{"compound": "Sc₆PtP₂Se₃", "space_group": "C2/m, monoclinic", "method": "DFT-r2SCAN", "Vzz at the P nucleus [×10²¹ V/m²]": 0.15, "P quadrupolar asymmetry parameter ηQ": 0.19}
{"compound": "Ni2RhBi4", "space_group": "C2/m", "method": "DFT-r2SCAN", "Vzz at the Ni nucleus [×10²¹ V/m²]": -1.67, "Ni quadrupolar asymmetry parameter ηQ": 0.86, "Ni quadrupolar coupling magnitude [MHz]": 6.54, "highest pure quadrupole resonance frequency of nickel [MHz]": 3.65, "Vzz at the Rh nucleus [×10²¹ V/m²]": -2.36, "Rh quadrupolar asymmetry parameter ηQ": 0.55}